Computed values

Crystal; Space group; System; Theory; Remark; Result; experiment
amorphous InGaZnO4 with a surface OH density of 6.9 nm⁻²; -; gain peak (mostly the umbrella of CH3 bonded to Ga) in the infrared difference spectrum (after less before, reacting groups only, field normal to the surface, 20 cm-1 line width) of the step O-GaMe2* + H2O → O-GaMe(OH)* + CH4 (earlier: GaMe3 binds at O-H and loses Me as CH4), 1.2 nm² cell; r2SCAN+rVV10; "not checked against measurements; one small patch, and a learned potential made the glass; the product may have lower forms"; infrared intensity gained (per cell, as that of one line of the same height) 1.3 km/mol; -
β-gallium oxide; -; defect pair of Ca on the Ga site and Al on the Ga site, charge +1, spin 1, on the Ga site with 6 O at a mean 2.00 Å and the Ga site with 6 O at a mean 2.00 Å, about C1 symmetry, nucleus: Ga with 4 O at 1.80 to 1.90 Å, 1.9 Å from the atom with the most spin; HSE06; -; "quadrupole coupling eQVzz/h of ⁶⁹Ga 35.4 MHz; field-gradient asymmetry η 0.34; net spin on the atom (in its Voronoi cell) -0.005 electrons; net s spin on the atom (in its PAW sphere) -0.004 electrons; net p spin on the atom (in its PAW sphere) -0.009 electrons; net d spin on the atom (in its PAW sphere) 0.006 electrons"; -
amorphous In-Zn oxide (In:Zn = 2:1); -; "O atom (bonded to 3 In; 3.99 Å from the defect) at an O vacancy holding one H (charge -1; as H on metal; the missing O was bonded to 3 In; nearest metals In at 1.8 Å, In at 2.1 Å, In at 2.7 Å, In at 3.5 Å and In at 3.6 Å)"; LAK on r2SCAN geometries; "such values missed their lab check; a learned potential made the glass; it may ionize in a larger cell; metals trap two of the electrons, and in HSE06 such forms are almost never as stable as charge +1"; quadrupole coupling C_Q of ¹⁷O 3.27 MHz; -
an SnS-type monolayer of SnSiTe2 (Si and Te above, Sn and Te below); -; relaxed from a polar start; r²SCAN; "not checked against measurements; another form is lower than the polar one"; "lattice constant along the armchair axis 4.874 Å; lattice constant along the zigzag axis 4.195 Å; thickness between its outer atomic planes 2.84 Å; polar displacement of the metals along the armchair axis 0.507 Å; electrostatic potential step (vacuum above minus below) -0.564 V"; -
β-Si3N4; P63/m; Hf on Si's site next to a vacancy of N, on the N site with 3 Si neighbours at a mean 1.73 Å, net spin 0 μB at charge +3 and 1 μB at charge +2, in a metastable form at charge +2; DD-r2SCAN; "one charge is never the lowest (negative U); one vibration describes it poorly; such barriers missed their lab check, and real ones can be far lower"; "classical capture barrier from the configuration-coordinate curves (hole capture at charge +2) 0.12 eV; Marcus capture barrier (hole capture at charge +2) 0.11 eV"; -
pristine copper (100) substrate; -; "Ti atom (in C6H18N3Ti; bonded to 3 N, and to 3 Cu of the surface) of the adsorbed product of the step Ti(NMe2)4 → Ti(NMe2)3* + NMe2*, coverage 0.99 per nm²"; PBEsol ΔSCF on r2SCAN+rVV10 geometries; "its lab check passed, but had no case like this; its calibration, in a metal, may not carry over; the product may have lower forms; less sure for a transition metal in a compound"; core-level Ti 2p3/2 binding energy (from the Fermi level, calibrated to one measured line) 455.01 eV; -
F⁻-induced Mo–O bond scission in the MoO3 model cluster MoO2(OH)-OMoO2OH in water; -; 3 further explicit waters, etchant at 1 mol/L, a path on which the metal first binds the new group; r2SCAN-D4/SMD//B3LYP-D4; "this method missed its lab check; includes the metal's uptake of water; the metal may hold too few waters; forms with a further bridge, which can be much lower, were left out"; "Gibbs energy of the intermediate relative to the separated reactants (with the bond whole and a new group other than water on the metal, 25 °C) -61.4 kJ/mol; Gibbs energy of the second transition state relative to the separated reactants (Mo-O breaks and H transfer, 25 °C) -38.6 kJ/mol; Gibbs energy of the product complex relative to the separated reactants (25 °C) -43.2 kJ/mol"; -
parallel bilayer of H-WTe2 on ZrS2 sliding from AbC AbA to AbC BcB stacking; -; sites lettered from the bottom, anions in capitals, strained to a common lattice; r2SCAN+rVV10; "not checked against measurements; rough, as the gap is nearly or fully closed"; peak interlayer shear stress (out of AbC AbA stacking) 421 MPa; -
HfZrO4 (HZO); Pc, monoclinic; defect pair of Ti on the Hf site and La on the Zr site, polar orthorhombic phase, Hf and Zr in alternate (001) planes, charge 0, spin 1/2, about C1 symmetry, nucleus: Ti with 7 O at 1.82 to 2.59 Å, part of the defect, 2.59 Å from the atom with the most spin; HSE06; a lower, rearranged state exists; "net spin on the atom (in its Voronoi cell) -0.026 electrons; net s spin on the atom (in its PAW sphere) -0.001 electrons; net p spin on the atom (in its PAW sphere) -0.002 electrons; net d spin on the atom (in its PAW sphere) -0.024 electrons"; -
gas-phase ligand exchange Ir(acac)(cod) + TiCl4 → Ir(cod)Cl + Ti(acac)Cl3; -; acac: acetylacetonate, cod: 1,5-cyclooctadiene; PW6B95-D3(BJ)//ωB97X-D3(BJ); not checked against measurements; reaction enthalpy at 298 K 32.0 kJ/mol; -
Ta(CH3)2Cl2* decomposition to Ta(CH3)Cl2* and CH3* over the N-terminated (10-11) facet of epsilon-TaN; -; -; RPBE//rev-vdW-DF2; this method puts whole depositions too far uphill; reaction energy (each species adsorbed separately) -0.92 eV; -
hafnon (hafnium silicate); -; defect pair of an O vacancy and La on the Hf site, charge +2, spin 1/2, about C1 symmetry, nucleus: O with 1 Si at 1.64 Å and 2 Hf at 2.11 to 2.26 Å, 2.68 Å from the atom with the most spin; HSE06; the defect's images may have set the spin's place; "isotropic ¹⁷O hyperfine coupling a -5.55 MHz; axial ¹⁷O hyperfine coupling b (A∥ = a + 2b) -2.38 MHz; quadrupole coupling eQVzz/h of ¹⁷O 3.35 MHz; field-gradient asymmetry η 0.82; net spin on the atom (in its Voronoi cell) 0.012 electrons; net s spin on the atom (in its PAW sphere) 0.001 electrons"; -
pristine molybdenum (110) substrate; -; "C atom (bonded to 3 H and C; one of 8 alike) of intact adsorbed Hf(OiPr)4, coverage 0.65 per nm²"; r2SCAN on r2SCAN+rVV10 geometries; -; "Bader charge of C (ground state) 0.05 e; Bader charge of C (with the core hole, counting its charge) -1.11 e; adsorbate's gain of Bader electrons with the core hole (which overstates the charge transfer) 0.46; range of the initial-state C 1s shifts over the like atoms (highest less lowest) 0.53 eV"; -
reaction TiCpCl3(g) + 7 SiH3Cl(g) → TiSi2(s) + CpH(g) + 5 SiCl2(g) + 10 H2(g); -; -; rev-vdW-DF2; this method missed its lab check, putting depositions too far uphill; "electronic reaction energy 7.07 eV; reaction free energy with each gas at 1 bar (200 °C) 1.82 eV; reaction free energy with each gas at 1 bar (300 °C) 0.85 eV; reaction free energy with each gas at 1 bar (400 °C) -0.14 eV"; -
orthorhombic RhSi (rhodium silicide); Pnma, orthorhombic; -; PBEsol on r2SCAN geometries; -; formation energy -0.9 eV/atom; RhSi (P213): formation enthalpy -122.17 kJ/mol
amorphous In-Ga oxide (In:Ga = 2:1); -; "In atom (bonded to 6 O; to 5 O without the defect; 3.63 Å from the defect) at an O vacancy (charge +2; the missing O was bonded to 4 In; nearest metals In at 2.2 Å, In at 2.3 Å, In at 2.3 Å, In at 2.5 Å and In at 3.6 Å)"; LAK on r2SCAN geometries; "such values missed their lab check, which had only other elements; a learned potential made the glass"; quadrupole coupling C_Q of ¹¹⁵In 210 MHz; -